Ga₃P₂As [P3m1, no. 156] / DFT-PBEsol / elastic stiffness coefficient c33 165.0 GPa / elastic stiffness coefficient c44 44.03 GPa / Poisson's ratio (Voigt–Reuss–Hill average) 0.241 / empirically predicted hardness H_V 7.519 GPa / longitudinal sound speed in the polycrystalline material 5.647 km s⁻¹ / polycrystalline transverse sound velocity 3.297 km s⁻¹
Y-Co-Al compound Y₂CoAl₈ [P4/mmm, no. 123] / DFT-PBE / elastic stiffness coefficient c33 181.8 GPa / elastic stiffness coefficient c44 64.50 GPa / Poisson's ratio (Voigt–Reuss–Hill average) 0.191 / longitudinal sound speed in the polycrystalline material 6.806 km s⁻¹ / polycrystalline transverse sound velocity 4.205 km s⁻¹ / Debye temperature (elastic) 526.3 K
ordered CdS₀.₅Te₀.₅ [P4̄m2, no. 115] / LAK / elastic stiffness coefficient c33 49.19 GPa / elastic stiffness coefficient c44 24.57 GPa / Poisson's ratio (Voigt–Reuss–Hill average) 0.338 / longitudinal sound speed in the polycrystalline material 3.623 km s⁻¹ / polycrystalline transverse sound velocity 1.791 km s⁻¹ / Debye temperature (elastic) 189.1 K
ordered In₀.₅Ga₀.₅P [P4̄m2, no. 115], keeping the InGaAs₂ lattice / DFT-r2SCAN / elastic stiffness coefficient c33 85.91 GPa / elastic stiffness coefficient c44 47.24 GPa / Poisson's ratio (Voigt–Reuss–Hill average) 0.163 / longitudinal sound speed in the polycrystalline material 4.915 km s⁻¹ / polycrystalline transverse sound velocity 3.119 km s⁻¹ / Debye temperature (elastic) 346.8 K